Compound & Symmetry & Case & Method & Remark & Result \\
\hline
BAs & F4̄3m & three-layer twin on (111), both interfaces combined & r2SCAN & not checked against measurements & fault energy per unit area 32.9 mJ/m²; unrelaxed fault energy 42.5 mJ/m² \\
alpha-quartz SiO2 & P3221 & C on O's site next to C on O's site, charge +1, spin 1/2, about C1 symmetry, nucleus: O with 2 Si at 1.57 to 1.64 Å, 2.87 Å from the atom with the most spin & r2SCAN on HSE06 geometries & this charge is never the stable one; in a test radical the isotropic part was over 25% off the all-electron value & isotropic hyperfine interaction with the oxygen-17 nucleus -6.67 MHz; ¹⁷O dipolar hyperfine coupling T (A∥ = a_iso + 2T) -7.29 MHz \\
(111) surface of cubic bixbyite Y₂O₃, initially clean, following adsorption of 6.2 HF nm⁻² & - & A = 1.94 nm² per surface cell & r2SCAN+rVV10 & a rebuilt layer, which a real surface needn't reach; from a provisional projection & bond-averaged ICOHP before surface treatment for the retained back bonds to yttrium of a raised surface oxygen atom binding 2 added H -4.77 eV; avg. intact O-Y back-bond ICOHP (after modification, lifted surface O bonded to 2 added H) -2.27 eV \\
a 3-atom Ta cluster on monolayer WSe2 & - & lowest form found, unreacted with the surface & rev-vdW-DF2 & the same calculation in r2SCAN+rVV10 missed its lab check; rests on an intact structure that is metastable against reacting with the surface & cluster binding energy per atom vs. separated adatoms on the surface (positive = bound) 2.59 eV; energy to remove one atom from the cluster as an isolated adatom 4.60 eV \\
amorphous indium gallium zinc oxide with an atomic ratio of In:Ga:Zn = 3:1:2 & - & O atom (bonded to 2 In and 2 Zn; 3.29 Å from the defect) at interstitial H (charge -1; as a hydroxyl; nearest metals Zn at 2.4 Å, Zn at 2.4 Å, Zn at 2.5 Å, In at 2.8 Å and In at 2.9 Å) & HSE06 on r2SCAN geometries & such values missed their lab check; a learned potential made the glass; metals trap two of the electrons, and in HSE06 such forms are almost never as stable as charge +1 & ¹⁷O C_Q -0.90 MHz \\
Ru & Fm-3m & Pd on Ru's site at the intrinsic stacking fault on (111) & PBEsol on rescaled r2SCAN geometries (VASP) & not checked against measurements & segregation energy at the site closest to the fault plane (negative = bound) 0.419 eV; ΔE_seg (most favorable site near the fault, negative = segregation favored) -0.048 eV \\
Cu & Fm-3m & Zn-N pair (Zn on Cu's site and interstitial N), 108-site supercell, 3.16 Å apart, sharing 3 host neighbours, N beside 6 Cu & r2SCAN & - & minimum N-Cu distance 1.91 angstrom \\
a free-standing (100) film of 6 cation layers cut from polar orthorhombic (Pca21) Hf0.5Zr0.5O2 & - & polar axis c, Hf and Zr in alternate planes, with 1 NH3 taken up on each face per 26 Å² cell & one-shot HSE06 on r2SCAN+rVV10 orbitals and geometries & not checked against measurements & surface energy per unit area (mean of both faces, relative to the crystal and free NH3 at 0 K) 0.85 J m⁻²; energy above the monoclinic bulk (space group P21/c), with NH₃ referenced to the free molecule at 0 K 291.0 meV per cation; energy of the parent bulk crystal relative to the bulk monoclinic (P21/c) phase 66.1 meV per cation; adsorption energy per NH₃ relative to the bare film (negative if favorable) -0.961 eV \\
CHNH adsorbed on Si-terminated ZrSi2(021) (axes c < a < b) & - & - & optB88-vdW//rev-vdW-DF2 & the same calculation in rev-vdW-DF2 missed its lab check & formation energy w.r.t. CH₄(g) + NH₃(g) + H₂(g) 0.89 eV \\
lone indium adatom on suspended monolayer 1H-MoS₂ with one oxygen dopant replacing an S atom of the upper face & - & - & r2SCAN+rVV10 & this method missed its lab check & E_sheet + E_free atom − E_sheet+atom at the most stable site 1.86 eV; penetration transition-state energy vs. free atom 5.01 eV; ΔE at the most stable site vs. bulk In 0.79 eV; energy change on moving one In atom from the bulk to the transition state for crossing the sheet 7.66 eV; energy at the most stable site relative to an adatom on the pristine sheet -0.46 eV; ETS for penetration vs. adatom on the pristine sheet 6.41 eV \\
amorphous indium gallium zinc oxide with an atomic ratio of In:Ga:Zn = 4:1:1 & - & O atom (neighbours In at 2.07 Å (which has 5 O), In at 2.08 Å (5 O), In at 2.14 Å (6 O); 2.42 Å from the defect) at an O vacancy (charge +1; the missing O was bonded to 3 In and 1 Zn; nearest metals In at 2.0 Å, In at 2.3 Å, Zn at 2.4 Å, In at 2.4 Å and Zn at 3.2 Å) & LAK on r2SCAN geometries & a learned potential made the glass; it may ionize in a larger cell; this form is never the stable one in HSE06 & s contribution to the local spin moment in the PAW sphere 0.006 electrons; p-projected spin density integrated over the atomic PAW sphere 0.042 electrons \\
amorphous In-Ga-Zn oxide (In:Ga:Zn = 2:1:1) & - & Ga atom (bonded to 4 O; to 5 O without the defect; 2.36 Å from the defect) at an O vacancy (charge +2; the missing O was bonded to 2 In, 1 Ga and 1 Zn; nearest metals Zn at 2.2 Å, Ga at 2.4 Å, In at 2.4 Å, In at 2.6 Å and Zn at 3.5 Å) & r2SCAN & such values missed their lab check; a learned potential made the glass & ⁷¹Ga NMR quadrupolar coupling parameter C_Q 19.0 MHz; quadrupolar asymmetry parameter ηQ 0.24 \\
gas-phase reaction Zr(NMe2)3(OPh) → Zr(NMe2)3 + OPh & - & - & CCSD(T)//PBE0-D3(BJ) & not checked against measurements & bond dissociation enthalpy, ΔH_298 427.2 kJ/mol \\
amorphous indium gallium zinc oxide with an atomic ratio of In:Ga:Zn = 2:1:2 & - & Ga atom (bonded to 5 O; 3.86 Å from the defect) at interstitial H (charge -1; as a hydroxyl; nearest metals Zn at 2.3 Å, In at 2.5 Å, Zn at 2.5 Å, In at 2.6 Å and Ga at 2.7 Å) & HSE06 on r2SCAN geometries & such values missed their lab check; a learned potential made the glass; it may ionize in a larger cell; metals trap two of the electrons, and in HSE06 such forms are almost never as stable as charge +1; includes a lasting rearrangement of the glass & ⁷¹Ga NMR quadrupolar coupling parameter C_Q -21.0 MHz \\
Si₄₄N₆₂H₂₆ model of a-SiN:H with 20% hydrogen content & - & reaction Si-N + CH3OH → Si-OCH3 + H-N of one molecule with one Si-N bond, single representative site, d(Si–N) = 1.74 Å, attacked Si coordination: 1 H + 3 N, leaving N coordination: 3 Si, ∠Si–N–Si = 111° and 126° to the breaking bond & rev-vdW-DF2 on r2SCAN+rVV10 geometries & the same calculation in r2SCAN+rVV10 missed its lab check on reaction energies; the glass is a bond-switching model; the attacked bond doesn't fully break & net reaction energy E_rxn (reference: molecule in vacuum and empty glass matrix, negative values favorable) 2.25 eV \\
reaction Sc(N(CH3)2)3* → Sc(N(CH3)2)2* + N(CH3)2* on Al/Sc-terminated Al3Sc(111) & - & - & harmonic transition-state theory on rev-vdW-DF2 & this method missed its lab check on barriers & log10 of the forward rate coefficient in s⁻¹ at 200 °C 6.0; log10 of the forward rate coefficient in s⁻¹ at 300 °C 7.3; log10 of the forward rate coefficient in s⁻¹ at 400 °C 8.3; lg(k_rev/s⁻¹) at 300 °C, site-normalised, unit coverages 8.7; common logarithm of the reaction probability per molecule striking the surface from the gas at 300 °C 0.0 \\